Computed values

With r2SCAN, we obtain for an O atom (bonded to 2 In and 1 Ga; 3.93 Å from the defect) at an O vacancy (charge +2; the missing O was bonded to 2 Ga and 1 Zn; nearest metals Zn at 2.3 Å, Ga at 2.5 Å, Ga at 2.7 Å, In at 3.3 Å and Ga at 3.8 Å) in amorphous InGaZnO4 with a low mass density of 5.24 g cm⁻³ (remark: not checked against measurements; a learned potential made the glass; includes a lasting rearrangement of the glass; without the cell's charged background, about 0.2 eV higher per unit of positive charge; with the core hole its sign may differ) an initial-state oxygen 1s core-electron binding energy minus its mean value in the film without defects of 0.01 eV and an initial-state ΔBE(O 1s) vs. the same atom without the defect of 0.02 eV.